Simulation summary

Crystal	Symmetry	Theory	Remark	Energy of formation [eV per atom]
Ba3Hf2TiP6	C2/m	DFT-LDA	doubtful: it includes the strain energy of another functional's geometry	-1.10
As2SSe2	R-3m	rev-vdW-DF2	-	-0.17